Calculated properties

AgAuC4S4O12F12 in C2/c by r2SCAN+rVV10 => Bader partial charge averaged over Ag sites 0.83 e, Bader partial charge averaged over Au sites 1.38 e, Bader partial charge averaged over C sites 1.92 e, Bader partial charge averaged over S sites 3.38 e, Bader partial charge averaged over O sites -1.29 e, Bader partial charge averaged over F sites -0.66 e
RhAu3Sn6 in P21/c by DFT (r2SCAN) => Bader partial charge averaged over Rh sites -0.76 e, Bader partial charge averaged over Au sites -0.81 e, Bader partial charge averaged over Sn sites 0.53 e
La2ScGe2 in P4/mbm by DFT (r2SCAN) => Bader partial charge averaged over La sites 1.23 e, Bader partial charge averaged over Sc sites 0.87 e, Bader partial charge averaged over Ge sites -1.67 e
FePd6In in P4/mmm by DFT (r2SCAN) => Bader partial charge averaged over Fe sites 0.86 e, Bader partial charge averaged over Pd sites -0.28 e, Bader partial charge averaged over In sites 0.83 e